monoclinic C7H4ClFO [P2_1/c] by r²SCAN with spin–orbit coupling → spin-orbit-induced spin splitting in the valence band 0.00 meV, spin-splitting parameter α of the valence band 0.00 eV Å, magnitude of the conduction-band spin splitting 0.00 meV, CB spin-splitting coefficient α 0.00 eV Å
monoclinic As2Hf2O9 [C2/m] by r²SCAN with spin–orbit coupling → spin-orbit-induced spin splitting in the valence band 0.00 meV, spin-splitting parameter α of the valence band 0.00 eV Å, magnitude of the conduction-band spin splitting 0.00 meV, CB spin-splitting coefficient α 0.00 eV Å
monoclinic Cl8In2Pb3 [C2/m] by r²SCAN with spin–orbit coupling → spin-orbit-induced spin splitting in the valence band 0.00 meV, spin-splitting parameter α of the valence band 0.00 eV Å, magnitude of the conduction-band spin splitting 0.00 meV, CB spin-splitting coefficient α 0.00 eV Å
Cs3Na3CdCl8 [R-3m] by r²SCAN with spin–orbit coupling → spin-orbit-induced spin splitting in the valence band 0.00 meV, spin-splitting parameter α of the valence band 0.00 eV Å, magnitude of the conduction-band spin splitting 0.00 meV, CB spin-splitting coefficient α 0.00 eV Å
triclinic C20H16Cl2O4 [P-1] by r²SCAN with spin–orbit coupling → spin-orbit-induced spin splitting in the valence band 0.00 meV, spin-splitting parameter α of the valence band 0.00 eV Å, magnitude of the conduction-band spin splitting 0.00 meV, CB spin-splitting coefficient α 0.00 eV Å
Ti3W2O12 [Pbcn] by r²SCAN with spin–orbit coupling → spin-orbit-induced spin splitting in the valence band 0.00 meV, spin-splitting parameter α of the valence band 0.00 eV Å, magnitude of the conduction-band spin splitting 0.00 meV, CB spin-splitting coefficient α 0.00 eV Å
rhombohedral ClLuO [R-3m] by r²SCAN with spin–orbit coupling → spin-orbit-induced spin splitting in the valence band 0.00 meV, spin-splitting parameter α of the valence band 0.00 eV Å, magnitude of the conduction-band spin splitting 0.00 meV, CB spin-splitting coefficient α 0.00 eV Å
SrZrO3 [Pnma] by r²SCAN with spin–orbit coupling → spin-orbit-induced spin splitting in the valence band 0.00 meV, spin-splitting parameter α of the valence band 0.00 eV Å, magnitude of the conduction-band spin splitting 0.00 meV, CB spin-splitting coefficient α 0.00 eV Å
LaAlO3 [P-1] by r²SCAN with spin–orbit coupling → spin-orbit-induced spin splitting in the valence band 0.00 meV, spin-splitting parameter α of the valence band 0.00 eV Å, magnitude of the conduction-band spin splitting 0.00 meV, CB spin-splitting coefficient α 0.00 eV Å
Ba2ZrS4 [I4/mmm] by r²SCAN with spin–orbit coupling → spin-orbit-induced spin splitting in the valence band 0.00 meV, spin-splitting parameter α of the valence band 0.00 eV Å, magnitude of the conduction-band spin splitting 0.00 meV, CB spin-splitting coefficient α 0.00 eV Å
orthorhombic Br2Pb2S [Cmcm] by r²SCAN with spin–orbit coupling → spin-orbit-induced spin splitting in the valence band 0.00 meV, spin-splitting parameter α of the valence band 0.00 eV Å, magnitude of the conduction-band spin splitting 0.00 meV, CB spin-splitting coefficient α 0.00 eV Å
monoclinic MgO5Ti2 [C2/c] by r²SCAN with spin–orbit coupling → spin-orbit-induced spin splitting in the valence band 0.00 meV, spin-splitting parameter α of the valence band 0.00 eV Å, magnitude of the conduction-band spin splitting 0.00 meV, CB spin-splitting coefficient α 0.00 eV Å